formula & system & functional & remark & calculated band gap (counting any defect levels) [eV] \\
\hline
wurtzite AlN with Dy on 8.33% of the cation sites & stress-free, one quasi-random Al44Dy4N48 cell & GGA-PBEsol & the same calculation in HSE06 missed its lab check; 4f levels left out & 3.48 \\